orthorhombic Li5CuO3 (#66) by HSE06 hybrid DFT -> calculated minimum vertical gap between the valence and conduction bands 3.27 eV
tetragonal Ag2CaO4 (#88) by DFT (PBE) -> calculated minimum vertical gap between the valence and conduction bands 1.11 eV
monoclinic Tl2SbCl5 (#5) by HSEsol -> calculated minimum vertical gap between the valence and conduction bands 3.31 eV, calculated Eg (with SOC) 3.19 eV, ρ 3.97 g cm⁻³, ΔE vs. competing phases 32 meV per atom
half-Heusler lithium zinc arsenide by HSEsol -> calculated minimum vertical gap between the valence and conduction bands 1.58 eV, ρ 4.83 g cm⁻³, ΔE vs. competing phases -120 meV per atom [observed: band gap 1.5 eV (direct), density 4.58 g/cm³ (zincblende)]
monoclinic Na2LiTaO4 (#13) by DFT (PBE) -> calculated minimum vertical gap between the valence and conduction bands 4.68 eV
triclinic CsBi2Br7 (#2) by HSEsol -> calculated minimum vertical gap between the valence and conduction bands 3.76 eV, calculated Eg (with SOC) 2.91 eV, ρ 5.04 g cm⁻³, ΔE vs. competing phases 1 meV per atom
monoclinic Rb2KCrO4 (#12) by r2SCAN+U -> calculated minimum vertical gap between the valence and conduction bands 0.55 eV
orthorhombic Rb4LiFe2O8 (#31) by r2SCAN+U -> calculated minimum vertical gap between the valence and conduction bands 0.87 eV
monoclinic K2CuTaS4 (#5) by r2SCAN+rVV10 -> calculated minimum vertical gap between the valence and conduction bands 2.63 eV
cubic calcium dichloride (#225) by vdW-DF-cx -> calculated minimum vertical gap between the valence and conduction bands 4.84 eV [observed: CaCl2 (Pnnm): band gap 10.5 eV (single crystal, XPS and quantum yield)]
tetragonal CdB2S4 (#82) by DFT (PBE) -> calculated minimum vertical gap between the valence and conduction bands 2.76 eV
orthorhombic gadolinium oxide hydroxide (#31) by r2SCAN+rVV10 -> calculated minimum vertical gap between the valence and conduction bands 4.97 eV
Pb3ZrF10 (Pnma) by PBE0 -> calculated minimum vertical gap between the valence and conduction bands 7.13 eV, calculated Eg (with SOC) 6.60 eV, ρ 7.24 g cm⁻³, ΔE vs. competing phases -3 meV per atom
tetragonal potassium tetrafluoroargentate (#140) by HSE06 hybrid DFT -> calculated minimum vertical gap between the valence and conduction bands 3.98 eV
orthorhombic ordered Hg0.5Cd0.5Te (#55) by HSE06 hybrid DFT -> calculated minimum vertical gap between the valence and conduction bands 1.05 eV
cubic Ba2VCl6 (#225) by DFT (PBE) -> calculated minimum vertical gap between the valence and conduction bands 1.25 eV
RbBa2Br5 (P21/c) by HSEsol -> calculated minimum vertical gap between the valence and conduction bands 5.54 eV, ρ 4.43 g cm⁻³, ΔE vs. competing phases -2 meV per atom
triclinic Cu5Ti2I13 (#1) by HSE06 hybrid DFT -> calculated minimum vertical gap between the valence and conduction bands 1.18 eV
elpasolite Rb2KLuF6 (#225) by HSE06 hybrid DFT -> calculated minimum vertical gap between the valence and conduction bands 7.98 eV
trigonal caesium tungstate (#164) by HSE06 hybrid DFT -> calculated minimum vertical gap between the valence and conduction bands 6.18 eV
NaLa2TaO6 (R3) by HSE06 hybrid DFT -> calculated minimum vertical gap between the valence and conduction bands 5.88 eV
gamma-palladous chloride (#14) by HSE06 hybrid DFT -> calculated minimum vertical gap between the valence and conduction bands 2.46 eV
CoFe2O2F4 (P21/c) by r2SCAN+U -> calculated minimum vertical gap between the valence and conduction bands 2.36 eV
tetragonal ordered Cs1.25Rb0.75CaCl4 (#99) by r2SCAN+rVV10 -> calculated minimum vertical gap between the valence and conduction bands 5.65 eV
tetragonal BaLa2Se4 (#122) by HSE06 hybrid DFT -> calculated minimum vertical gap between the valence and conduction bands 2.62 eV
orthorhombic Sr2PdO3 (#71) by HSE06 hybrid DFT -> calculated minimum vertical gap between the valence and conduction bands 2.31 eV
NaGa3O2F6 (P-3m1) by r2SCAN0 -> calculated minimum vertical gap between the valence and conduction bands 7.64 eV, ρ 4.25 g cm⁻³, ΔE vs. competing phases 49 meV per atom
cubic Fr2NaSbCl6 (#225) by HSEsol -> calculated minimum vertical gap between the valence and conduction bands 4.00 eV, calculated Eg (with SOC) 3.72 eV, ρ 4.28 g cm⁻³, ΔE vs. competing phases -1 meV per atom
monoclinic ordered AgTe0.5S1.5 (#9) by HSEsol -> calculated minimum vertical gap between the valence and conduction bands 2.21 eV, ρ 5.35 g cm⁻³, ΔE vs. competing phases -24 meV per atom
monoclinic sodium metaborate (#4) by r2SCAN+rVV10 -> calculated minimum vertical gap between the valence and conduction bands 5.80 eV
trigonal potassium hexafluoroplatinate (#164) by HSE06 hybrid DFT -> calculated minimum vertical gap between the valence and conduction bands 4.98 eV, ρ 4.62 g cm⁻³, ΔE vs. competing phases -209 meV per atom
tetragonal LiCuSe (#129) by HSE06 hybrid DFT -> calculated minimum vertical gap between the valence and conduction bands 1.76 eV, ρ 5.18 g cm⁻³